* clean (0001) face of Al2O3 in the alpha phase, surface Al atom (bonded to 3 O, and to S of the adsorbate; 0.3 Å above the adsorbate-free surface's top heavy atom) beside intact adsorbed MeSH, coverage = 0.73/nm2: r2SCAN+rVV10 shortest bond length Al-O 1.71 Å, longest bond length Al-O 1.72 Å, bond length Al-S (to the adsorbate) 2.40 Å